cubic BaZrO3 in Pm-3m, -1% biaxial strain in the (111) plane; DFT (PBE); E_strained − E_unstrained: 2.975 meV atom⁻¹; average in-plane stress (σ_xx + σ_yy)/2 (tensile > 0): -2.940 GPa
Rh₃NdC in Pm-3m, under biaxial strain of +0.75% in the (001) plane; DFT (PBEsol); E_strained − E_unstrained: 1.515 meV atom⁻¹; average in-plane stress (σ_xx + σ_yy)/2 (tensile > 0): 2.311 GPa
alpha-cristobalite germanium(IV) oxide, under biaxial strain of +1.6% in the (110) plane; DFT (PBEsol); E_strained − E_unstrained: 0.547 meV atom⁻¹; average in-plane stress (σ_xx + σ_yy)/2 (tensile > 0): 0.657 GPa
Na₆PBi in R-3m, under biaxial strain of +2.4% in the (0001) plane; PBE+D3(BJ); E_strained − E_unstrained: 5.266 meV atom⁻¹; average in-plane stress (σ_xx + σ_yy)/2 (tensile > 0): 1.436 GPa
AlGa₂As₃ in Imm2, under biaxial strain of +3% in the (001) plane; GFN1-xTB (tight binding); E_strained − E_unstrained: 9.477 meV atom⁻¹; average in-plane stress (σ_xx + σ_yy)/2 (tensile > 0): 2.081 GPa
copper zinc tin selenide (Cu₂ZnSnSe₄) in I-42m, under biaxial strain of +1.5% in the (100) plane, other dimensions fixed; PBE+D3; E_strained − E_unstrained: 4.496 meV atom⁻¹; average in-plane stress (σ_xx + σ_yy)/2 (tensile > 0): 1.902 GPa
Ag2In in Cm, -2.4% biaxial strain in the (001) plane; MACE-MPA-0 (machine-learned potential); E_strained − E_unstrained: 4.935 meV atom⁻¹; average in-plane stress (σ_xx + σ_yy)/2 (tensile > 0): -1.736 GPa
GeSi₂ in C2/c, under biaxial strain of -3.6% in the (001) plane, other dimensions fixed; GFN1-xTB (tight binding); E_strained − E_unstrained: 39.94 meV atom⁻¹; average in-plane stress (σ_xx + σ_yy)/2 (tensile > 0): -8.466 GPa